Calculated properties

r²SCAN+rVV10 run on slab model of the antipolar orthorhombic Pbca ZrO2 (010) surface (free-standing, 6 cation layers), Miller indices referred to a 10.1 × 5.3 × 5.1 Å cell, NH substituted for O, 2 per 51 Å² surface cell on each side (remark: not checked against measurements) finished: tensile surface stress along the 5.08 Å in-plane lattice vector (compression negative) = -1.92 N/m, surface stress τ transverse to the 5.08 Å unit-cell edge (τ > 0 tensile) = -2.99 N/m, absolute off-diagonal component of the surface stress tensor, with one axis along the 5.08 Å cell edge = 0.01 N/m